SnO2 (P42/mnm) at a substitutional W doping level of 5.7×10²⁰/cm³ (2.08% of Sn positions), non-SOC calculation, ordered array of neutral impurities, host at its undoped r2SCAN lattice constants | r2SCAN meta-GGA (remark: the same calculation in HSE06 missed its lab check) | Burstein–Moss shift of the undoped host at the same electron concentration in the rigid-band approximation: 1.027 eV | optical effective mass m*_opt from rigidly filling the undoped host's conduction band with as many electrons: 0.344 m_e | unscreened ħω_p (undoped host, rigid bands, same electron concentration): 1.52 eV